{"formula": "wurtzite AlN", "sg": "P63mc", "case": "C on N's site next to Sc on Al's site, charge 0, spin 1/2, about C3v symmetry", "xc": "DD-PBE0 on HSE06 geometries", "net spin on all the Al atoms [electrons]": 0.04, "net spin on all the C atoms [electrons]": 0.68, "net spin on all the N atoms [electrons]": 0.15, "net spin on all the Sc atoms [electrons]": 0.14}
{"formula": "corundum (Al2O3)", "case": "O-site Cl complexed with Al-site Ga, +2 charge state, S = 1/2, symmetry close to C1", "xc": "DD-PBE0 on HSE06 geometries", "net spin on all the Al atoms [electrons]": -0.03, "net spin on all the Cl atoms [electrons]": 0.01, "net spin on all the Ga atoms [electrons]": 0.00, "net spin on all the O atoms [electrons]": 1.02}